Compound, Symmetry, Method, Result
Au₄BeCd₂MgCs₄Te₈, C222, G0W0 with the Bethe-Salpeter equation (from r2SCAN), calculated G0W0+BSE optical gap 3.03 eV; calculated exciton binding energy included in the optical gap 0.24 eV
BeScAlTiO6, Pna21, G0W0 with the Bethe-Salpeter equation (from r2SCAN), calculated G0W0+BSE optical gap 4.65 eV; lowest G₀W₀-BSE excitation energy at Q = 0 4.65 eV; calculated exciton binding energy included in the optical gap 1.37 eV